{"compound": "LaOs4As12", "space_group": "#204", "system": "r2SCAN structure", "method": "r2SCAN meta-GGA", "product ρλ of resistivity and mean free path (constant mean free path) [×10⁻¹⁶ Ω m²]": 31.3}
{"compound": "CoTe2", "space_group": "P-3m1", "system": "r2SCAN structure", "method": "LAK", "remark": "without dispersion, so weakly bound layers or chains may lie too far apart", "product ρλ of resistivity and mean free path (constant mean free path, along a) [×10⁻¹⁶ Ω m²]": 12.9, "product ρλ of resistivity and mean free path (constant mean free path, along c) [×10⁻¹⁶ Ω m²]": 31.8, "product ρλ of resistivity and mean free path (constant mean free path, from the conductivity's mean over directions) [×10⁻¹⁶ Ω m²]": 16.1}
{"compound": "C15 TiCr2", "system": "r2SCAN structure", "method": "r2SCAN meta-GGA", "product ρλ of resistivity and mean free path (constant mean free path) [×10⁻¹⁶ Ω m²]": 13.2}
{"compound": "Pd2In3", "space_group": "P-3m1", "system": "r2SCAN structure", "method": "LAK", "product ρλ of resistivity and mean free path (constant mean free path, along a) [×10⁻¹⁶ Ω m²]": 13.4, "product ρλ of resistivity and mean free path (constant mean free path, along c) [×10⁻¹⁶ Ω m²]": 19.8, "product ρλ of resistivity and mean free path (constant mean free path, from the conductivity's mean over directions) [×10⁻¹⁶ Ω m²]": 15.0}
{"compound": "alpha-Mg", "method": "TASK", "remark": "not checked against measurements", "product ρλ of resistivity and mean free path (constant mean free path, along a) [×10⁻¹⁶ Ω m²]": 16.4, "product ρλ of resistivity and mean free path (constant mean free path, along c) [×10⁻¹⁶ Ω m²]": 12.9, "product ρλ of resistivity and mean free path (constant mean free path, averaged over directions) [×10⁻¹⁶ Ω m²]": 15.0}
{"compound": "ZrMoSi", "space_group": "#62", "system": "r2SCAN structure, axes b < a < c", "method": "HSE06 hybrid DFT", "product ρλ of resistivity and mean free path (constant mean free path, along a) [×10⁻¹⁶ Ω m²]": 20.2, "product ρλ of resistivity and mean free path (constant mean free path, along b) [×10⁻¹⁶ Ω m²]": 32.1, "product ρλ of resistivity and mean free path (constant mean free path, along c) [×10⁻¹⁶ Ω m²]": 23.5, "product ρλ of resistivity and mean free path (constant mean free path, from the conductivity's mean over directions) [×10⁻¹⁶ Ω m²]": 24.3}
{"compound": "AuCu3-type ScIn3", "space_group": "Pm-3m", "system": "r2SCAN structure", "method": "r2SCAN + SOC", "product ρλ of resistivity and mean free path (constant mean free path) [×10⁻¹⁶ Ω m²]": 11.3}
{"compound": "CsCl-type CuBe", "method": "HSE06 hybrid DFT", "remark": "not checked against measurements", "product ρλ of resistivity and mean free path (constant mean free path) [×10⁻¹⁶ Ω m²]": 6.34}
{"compound": "Mo3B2", "space_group": "P4/mbm", "method": "TASK", "remark": "not checked against measurements", "product ρλ of resistivity and mean free path (constant mean free path, along a) [×10⁻¹⁶ Ω m²]": 8.14, "product ρλ of resistivity and mean free path (constant mean free path, along c) [×10⁻¹⁶ Ω m²]": 10.5, "product ρλ of resistivity and mean free path (constant mean free path, averaged over directions) [×10⁻¹⁶ Ω m²]": 8.80}
{"compound": "SrHgPb", "space_group": "P63mc", "system": "r2SCAN structure", "method": "GGA-PBEsol", "product ρλ of resistivity and mean free path (constant mean free path, along a) [×10⁻¹⁶ Ω m²]": 50.9, "product ρλ of resistivity and mean free path (constant mean free path, along c) [×10⁻¹⁶ Ω m²]": 57.8, "product ρλ of resistivity and mean free path (constant mean free path, from the conductivity's mean over directions) [×10⁻¹⁶ Ω m²]": 53.0}
{"compound": "L21 Au2ZrIn", "system": "r2SCAN structure", "method": "GGA-PBEsol", "product ρλ of resistivity and mean free path (constant mean free path) [×10⁻¹⁶ Ω m²]": 14.4}
{"compound": "ScOsB2", "space_group": "#62", "system": "r2SCAN structure, axes b < a < c", "method": "HSE06 hybrid DFT", "product ρλ of resistivity and mean free path (constant mean free path, along a) [×10⁻¹⁶ Ω m²]": 35.2, "product ρλ of resistivity and mean free path (constant mean free path, along b) [×10⁻¹⁶ Ω m²]": 38.2, "product ρλ of resistivity and mean free path (constant mean free path, along c) [×10⁻¹⁶ Ω m²]": 39.8, "product ρλ of resistivity and mean free path (constant mean free path, from the conductivity's mean over directions) [×10⁻¹⁶ Ω m²]": 37.6}
{"compound": "perovskite LaPdO3", "system": "r2SCAN structure, axes c < a < b", "method": "r2SCAN + SOC", "product ρλ of resistivity and mean free path (constant mean free path, along a) [×10⁻¹⁶ Ω m²]": 13.8, "product ρλ of resistivity and mean free path (constant mean free path, along b) [×10⁻¹⁶ Ω m²]": 45.3, "product ρλ of resistivity and mean free path (constant mean free path, along c) [×10⁻¹⁶ Ω m²]": 15.4, "product ρλ of resistivity and mean free path (constant mean free path, from the conductivity's mean over directions) [×10⁻¹⁶ Ω m²]": 18.8}
{"compound": "LiCaSi2", "space_group": "#62", "system": "r2SCAN structure, axes b < a < c", "method": "GGA-PBEsol", "product ρλ of resistivity and mean free path (constant mean free path, along a) [×10⁻¹⁶ Ω m²]": 33.9, "product ρλ of resistivity and mean free path (constant mean free path, along b) [×10⁻¹⁶ Ω m²]": 16.4, "product ρλ of resistivity and mean free path (constant mean free path, along c) [×10⁻¹⁶ Ω m²]": 43.7, "product ρλ of resistivity and mean free path (constant mean free path, from the conductivity's mean over directions) [×10⁻¹⁶ Ω m²]": 26.5}
{"compound": "Li2PtH2", "space_group": "#71", "system": "r2SCAN structure, axes a < b < c", "method": "HSE06 hybrid DFT", "product ρλ of resistivity and mean free path (constant mean free path, along a) [×10⁻¹⁶ Ω m²]": 16.2, "product ρλ of resistivity and mean free path (constant mean free path, along b) [×10⁻¹⁶ Ω m²]": 23.3, "product ρλ of resistivity and mean free path (constant mean free path, along c) [×10⁻¹⁶ Ω m²]": 498, "product ρλ of resistivity and mean free path (constant mean free path, from the conductivity's mean over directions) [×10⁻¹⁶ Ω m²]": 28.2}
{"compound": "D019 La3Al", "system": "r2SCAN structure", "method": "r2SCAN meta-GGA", "product ρλ of resistivity and mean free path (constant mean free path, along a) [×10⁻¹⁶ Ω m²]": 13.1, "product ρλ of resistivity and mean free path (constant mean free path, along c) [×10⁻¹⁶ Ω m²]": 20.6, "product ρλ of resistivity and mean free path (constant mean free path, from the conductivity's mean over directions) [×10⁻¹⁶ Ω m²]": 14.9}
{"compound": "Tl2PdSe2", "space_group": "#55", "system": "r2SCAN structure, axes c < a < b", "method": "GGA-PBEsol", "remark": "without dispersion, so weakly bound layers or chains may lie too far apart; it has a gap, or nearly one, in some functional, so may be no metal", "product ρλ of resistivity and mean free path (constant mean free path, along a) [×10⁻¹⁶ Ω m²]": 179, "product ρλ of resistivity and mean free path (constant mean free path, along b) [×10⁻¹⁶ Ω m²]": 101, "product ρλ of resistivity and mean free path (constant mean free path, along c) [×10⁻¹⁶ Ω m²]": 128, "product ρλ of resistivity and mean free path (constant mean free path, from the conductivity's mean over directions) [×10⁻¹⁶ Ω m²]": 129}
{"compound": "D019 Al3Y", "space_group": "#194", "method": "HSE06 hybrid DFT", "remark": "not checked against measurements", "product ρλ of resistivity and mean free path (constant mean free path, along a) [×10⁻¹⁶ Ω m²]": 26.3, "product ρλ of resistivity and mean free path (constant mean free path, along c) [×10⁻¹⁶ Ω m²]": 10.9, "product ρλ of resistivity and mean free path (constant mean free path, averaged over directions) [×10⁻¹⁶ Ω m²]": 17.9}
{"compound": "BaIn", "space_group": "#63", "system": "r2SCAN structure, axes c < a < b", "method": "HSE06 hybrid DFT", "product ρλ of resistivity and mean free path (constant mean free path, along a) [×10⁻¹⁶ Ω m²]": 60.8, "product ρλ of resistivity and mean free path (constant mean free path, along b) [×10⁻¹⁶ Ω m²]": 71.9, "product ρλ of resistivity and mean free path (constant mean free path, along c) [×10⁻¹⁶ Ω m²]": 56.5, "product ρλ of resistivity and mean free path (constant mean free path, from the conductivity's mean over directions) [×10⁻¹⁶ Ω m²]": 62.4}
{"compound": "S-phase Al2CuMg", "method": "r2SCAN meta-GGA", "remark": "not checked against measurements", "product ρλ of resistivity and mean free path (constant mean free path, along a) [×10⁻¹⁶ Ω m²]": 11.3, "product ρλ of resistivity and mean free path (constant mean free path, along b) [×10⁻¹⁶ Ω m²]": 16.1, "product ρλ of resistivity and mean free path (constant mean free path, along c) [×10⁻¹⁶ Ω m²]": 10.3, "product ρλ of resistivity and mean free path (constant mean free path, averaged over directions) [×10⁻¹⁶ Ω m²]": 12.1}
{"compound": "beta1-NiZn", "space_group": "P4/mmm", "system": "r2SCAN structure", "method": "GGA-PBEsol", "product ρλ of resistivity and mean free path (constant mean free path, along a) [×10⁻¹⁶ Ω m²]": 13.2, "product ρλ of resistivity and mean free path (constant mean free path, along c) [×10⁻¹⁶ Ω m²]": 6.33, "product ρλ of resistivity and mean free path (constant mean free path, from the conductivity's mean over directions) [×10⁻¹⁶ Ω m²]": 9.69}
{"compound": "LaCu4P3", "space_group": "#129", "system": "r2SCAN structure", "method": "GGA-PBEsol", "product ρλ of resistivity and mean free path (constant mean free path, along a) [×10⁻¹⁶ Ω m²]": 28.8, "product ρλ of resistivity and mean free path (constant mean free path, along c) [×10⁻¹⁶ Ω m²]": 34.8, "product ρλ of resistivity and mean free path (constant mean free path, from the conductivity's mean over directions) [×10⁻¹⁶ Ω m²]": 30.5}
{"compound": "Zr2Ni12P7", "space_group": "P-6", "system": "r2SCAN structure", "method": "r2SCAN + SOC", "product ρλ of resistivity and mean free path (constant mean free path, along a) [×10⁻¹⁶ Ω m²]": 59.5, "product ρλ of resistivity and mean free path (constant mean free path, along c) [×10⁻¹⁶ Ω m²]": 23.6, "product ρλ of resistivity and mean free path (constant mean free path, from the conductivity's mean over directions) [×10⁻¹⁶ Ω m²]": 39.5}
{"compound": "Ca3Pd", "space_group": "#62", "system": "r2SCAN structure, axes c < a < b", "method": "r2SCAN meta-GGA", "product ρλ of resistivity and mean free path (constant mean free path, along a) [×10⁻¹⁶ Ω m²]": 26.8, "product ρλ of resistivity and mean free path (constant mean free path, along b) [×10⁻¹⁶ Ω m²]": 34.6, "product ρλ of resistivity and mean free path (constant mean free path, along c) [×10⁻¹⁶ Ω m²]": 23.9, "product ρλ of resistivity and mean free path (constant mean free path, from the conductivity's mean over directions) [×10⁻¹⁶ Ω m²]": 27.7}
{"compound": "D022 Al3Hf", "space_group": "#139", "system": "D022 structure", "method": "TASK", "remark": "not checked against measurements", "product ρλ of resistivity and mean free path (constant mean free path, along a) [×10⁻¹⁶ Ω m²]": 15.0, "product ρλ of resistivity and mean free path (constant mean free path, along c) [×10⁻¹⁶ Ω m²]": 15.9, "product ρλ of resistivity and mean free path (constant mean free path, averaged over directions) [×10⁻¹⁶ Ω m²]": 15.3}
{"compound": "MgHg2", "space_group": "#139", "system": "r2SCAN structure", "method": "HSE06 hybrid DFT", "product ρλ of resistivity and mean free path (constant mean free path, along a) [×10⁻¹⁶ Ω m²]": 11.4, "product ρλ of resistivity and mean free path (constant mean free path, along c) [×10⁻¹⁶ Ω m²]": 17.1, "product ρλ of resistivity and mean free path (constant mean free path, from the conductivity's mean over directions) [×10⁻¹⁶ Ω m²]": 12.8}
{"compound": "LaRu2As2", "space_group": "#139", "system": "r2SCAN structure", "method": "LAK", "product ρλ of resistivity and mean free path (constant mean free path, along a) [×10⁻¹⁶ Ω m²]": 21.6, "product ρλ of resistivity and mean free path (constant mean free path, along c) [×10⁻¹⁶ Ω m²]": 9.35, "product ρλ of resistivity and mean free path (constant mean free path, from the conductivity's mean over directions) [×10⁻¹⁶ Ω m²]": 15.0}
{"compound": "Li2AuGe", "space_group": "#216", "system": "r2SCAN structure", "method": "r2SCAN meta-GGA", "product ρλ of resistivity and mean free path (constant mean free path) [×10⁻¹⁶ Ω m²]": 11.0}
{"compound": "LuNiAl4", "space_group": "#63", "system": "r2SCAN structure, axes a < c < b", "method": "r2SCAN meta-GGA", "product ρλ of resistivity and mean free path (constant mean free path, along a) [×10⁻¹⁶ Ω m²]": 11.7, "product ρλ of resistivity and mean free path (constant mean free path, along b) [×10⁻¹⁶ Ω m²]": 36.9, "product ρλ of resistivity and mean free path (constant mean free path, along c) [×10⁻¹⁶ Ω m²]": 14.2, "product ρλ of resistivity and mean free path (constant mean free path, from the conductivity's mean over directions) [×10⁻¹⁶ Ω m²]": 16.4}
{"compound": "Lu3Ir", "space_group": "#62", "system": "r2SCAN structure, axes c < a < b", "method": "HSE06 hybrid DFT", "product ρλ of resistivity and mean free path (constant mean free path, along a) [×10⁻¹⁶ Ω m²]": 34.5, "product ρλ of resistivity and mean free path (constant mean free path, along b) [×10⁻¹⁶ Ω m²]": 25.0, "product ρλ of resistivity and mean free path (constant mean free path, along c) [×10⁻¹⁶ Ω m²]": 27.5, "product ρλ of resistivity and mean free path (constant mean free path, from the conductivity's mean over directions) [×10⁻¹⁶ Ω m²]": 28.5}
{"compound": "BaCu4As2", "space_group": "#166", "system": "r2SCAN structure", "method": "GGA-PBEsol", "product ρλ of resistivity and mean free path (constant mean free path, along a) [×10⁻¹⁶ Ω m²]": 22.3, "product ρλ of resistivity and mean free path (constant mean free path, along c) [×10⁻¹⁶ Ω m²]": 33.6, "product ρλ of resistivity and mean free path (constant mean free path, from the conductivity's mean over directions) [×10⁻¹⁶ Ω m²]": 25.1}
{"compound": "BaPtSi", "space_group": "#198", "system": "r2SCAN structure", "method": "r2SCAN + SOC", "product ρλ of resistivity and mean free path (constant mean free path) [×10⁻¹⁶ Ω m²]": 45.9}